## Y-Sc-Au-Cd compound YScAu2Cd2 (No. 123), +1.5% isotropic strain within the (110) plane
AM05 results
electronic density of states near the Fermi level (within about 0.2 eV): 0.501 states/eV per atom

## Cu6Al (R-3)
PBEsol results
heat of formation: 0.0 eV per atom

## calcium nickel palladium oxide Ca2NiPdO6 (No. 148), ordered, space group R-3, 100% unlike pairs
r2SCAN results
CBM effective mass: 5.04 m₀

## C14H12N2O4 (No. 2), at a pressure of 1.5 GPa
PBEsol+D3(BJ) results
remark: doubtful: the cell's symmetry or starting geometry may have kept it from a lower structure
CBM effective mass: 2.46 m₀

## Ag-In compound AgIn (No. 221)
PBEsol results
atomic volume: 20 A^3/atom

## C12H20CoN2O12 (C2/m), at 1.5 GPa
rVV10 results
max. atomic spin moment m_s: 2.604 μ_B

## Mn-Pt-Cu compound Mn3Pt4Cu (No. 123)
PBEsol results
remark: not the ground state; without LO-TO splitting
highest Γ-point phonon frequency: 261 cm^-1

## Ti2NbVSi4 (Pmmm)
r2SCAN results
atomic volume: 14 A^3/atom